First-principles data

At the HSE06 ΔSCF on r2SCAN+rVV10 geometries level, an N atom (in C8H26HfN4; bonded to 2 C and Hf; one of 2 alike) of reacted Hf(NMe2)4 (turned into C8H26HfN4 (with H2 from the slab, on O)) on amorphous Ta2O5 with 4.7 OH per nm² (coverage 0.79 per nm²) (remark: not checked against measurements; one small patch, and a learned potential made the glass; the surface is metastable, as it has a lower form; other products may be lower) shows a N 1s core-electron binding energy shift (ΔCEBE) relative to N coordinated by 2 C and one Hf in the free TDMAH molecule of -0.23 eV.
According to HSE06 ΔSCF on r2SCAN+rVV10 geometries, an N atom (in a molecule with no bond to the surface; bonded to 2 C and Zr; accepting an H bond from O; one of 3 alike) of intact adsorbed ZrCp(NMe2)3 on α-cristobalite SiO2(101) with 4.9 single silanols per nm² (coverage 0.61 per nm²) (remark: not checked against measurements; at best metastable, as a reacted form is lower) has a ΔEB N 1s relative to ZrCp(NMe2)3 in the gas phase, N with 2 C and Zr neighbours, averaged over 3 atoms of 0.83 eV.
According to r2SCAN ΔSCF, Y_Al-V_N in AlN (aluminum nitride) (charge +1, atom: N with 3 Al at 1.87 Å and 1 Y at 2.19 Å, 2.2 Å from the defect) (remark: such values missed their lab check) has a binding-energy shift of the N 1s photoemission peak from its position in the defect-free material of 0.02 eV, an initial-state N 1s binding-energy shift with respect to the pristine crystal of 0.19 eV and a final-state term of the N 1s CLS (referenced to the defect-free bulk) of -0.17 eV.
According to HSE06 ΔSCF on r2SCAN geometries, Bi_Ge-N_Ge in Ge (at the measured lattice, charge 0, atom: N with 3 Ge at 1.95 to 1.96 Å, part of the defect) (remark: such values missed their lab check; one k-point can split like atoms by about 0.3 eV) has a N 1s core-level shift with respect to N_Ge in the -1 charge state of 0.28 eV.
At the r2SCAN ΔSCF on r2SCAN+rVV10 geometries level, an N atom (bonded to 2 C and Sn, and to Si of the surface) of intact adsorbed Sn(NMe2)4 on Si(100)-(2×1), with one F on each dimer atom (coverage 0.85 per nm²) (remark: not checked against measurements; at best metastable, as a reacted form is lower) shows a nitrogen 1s binding energy minus that of nitrogen bonded to 2 carbon atoms and one tin atom in gaseous Sn(NMe2)4 of 2.00 eV, a N 1s core-level shift in the initial-state approximation, referenced to N bonded to 2 C and Sn in gaseous tetrakis(dimethylamino)tin of 3.82 eV and a final-state (screening) part of the N 1s shift relative to N bonded to 2 C and Sn in gaseous Sn(NMe2)4 of -1.82 eV.
At the RPBE ΔSCF on r2SCAN+rVV10 geometries level, an N atom (bonded to 2 C and Hf; N-C 1.36 to 1.46 Å, N-Hf 2.18 Å; one of 2 alike) of intact adsorbed HfCp(NMe2)3 on Ir(111), with a quarter layer of O in fcc hollows (2×2) (coverage 0.98 per nm²) (remark: not checked against measurements) shows a core-level N 1s binding-energy shift (relative to N bonded to 2 C and Hf in gaseous HfCp(NMe2)3, a mean over 3 such atoms, after adding the adsorbate-free surface's work function) of 0.09 eV.
According to RPBE ΔSCF on r2SCAN+rVV10 geometries, an N atom (in NH2; bonded to 2 H, and to 2 W of the surface; one of 2 alike) of the adsorbed product of the step N2H4 → NH2* + NH2* (N2H4 dissociates at its N-N bond) on uncovered (110) face of tungsten (at a coverage of 0.88/nm²) (remark: not checked against measurements; the product may have lower forms) has a N 1s CLS (reference: N bonded to 2 H and N in N2H4 gas, adsorbate-free surface WF added) of -2.93 eV.
According to HSE06 ΔSCF on r2SCAN+rVV10 geometries, an N atom (bonded to 2 C and Ta; one of 3 alike) of intact adsorbed Ta(NMe2)5 on pristine (0001) facet of α-phase Al2O3 (at a coverage of 0.73/nm²) (remark: not checked against measurements; partly dissociated, with a bond stretched by over 18%; at best metastable, as a reacted form is lower) has a N 1s BE shift, ref. N bonded to 2 C and Ta in gaseous Ta(NMe2)5, averaged over 5 such atoms of 0.81 eV.
At the PBEsol ΔSCF on HSE06 geometries level, an N atom (bonded to 1 H at 1.01 Å and 3 Ga at 1.95 to 1.96 Å; bonded to the added H; 6.2 Å into the GaN from the interface at the N face (000-1) of GaN) at interstitial H (charge +1; 5.2 Å into the GaN from the interface at the N face (000-1) of GaN) in a stack of Si3N4/GaN system (polar GaN orientations) (remark: atoms' shifts narrowly missed their lab check; one small model of the interface) shows a N 1s core-level shift relative to the same atom in the defect-free structure of 1.10 eV, an initial-state contribution to the N 1s core-level shift relative to the same atom without the defect of 0.75 eV and a final-state (screening) contribution to the N 1s binding energy shift relative to the same atom in the defect-free structure of 0.35 eV.
According to r2SCAN ΔSCF on r2SCAN+rVV10 geometries, an N atom (bonded to 2 C and Hf) of intact adsorbed HfCp(NMe2)3 on clean monoclinic HfO2(001) surface (at a coverage of 0.95/nm²) (remark: not checked against measurements; the surface is metastable, as it has a lower form; partly dissociated, with a bond stretched by over 18%; a bond of the surface opens) has a N 1s core-level shift (CLS) vs. N bonded to 2 C and Hf in gas-phase CpHf(NMe2)3, averaged over 3 such atoms of -0.28 eV, an initial-state term of the N 1s BE shift, ref. N bonded to 2 C and Hf in gaseous HfCp(NMe2)3 (average of 3 such atoms) of 0.82 eV and a core-hole screening contribution to the nitrogen 1s shift relative to N bonded to 2 C and Hf in gaseous HfCp(NMe2)3, mean of 3 such atoms of -1.10 eV.
At the r2SCAN ΔSCF on HSE06 geometries level, an N atom (bonded to 3 Si at 1.71 to 1.77 Å; 5.1 Å from the defect's centre; 3.9 Å into the amorphous Si3N4 from the interface at the metal face (0001) of Al0.25Ga0.75N) at an N vacancy (charge +1; 1.2 Å into the amorphous Si3N4 from the interface at the metal face (0001) of Al0.25Ga0.75N) in a stack of Si3N4/Al0.25Ga0.75N system (polar Al0.25Ga0.75N orientations) (remark: atoms' shifts narrowly missed their lab check; one small model of the interface) shows a N 1s core-level shift relative to the same atom in the defect-free structure of 0.31 eV.
According to r2SCAN ΔSCF, an N atom (bonded to 6 Ti at 2.05 to 2.20 Å; bonded to the added Ti; in the electrode's outer plane) at Ti on Hf's site (2.1 Å into the amorphous HfO2 from the electrode's outer plane) in a stack of amorphous HfO2 between TiN(001) electrodes (remark: atoms' shifts narrowly missed their lab check; one small model of the interface; the stack has a lower, rebuilt form) has a N 1s core-level shift relative to the same atom in the defect-free structure of 0.12 eV.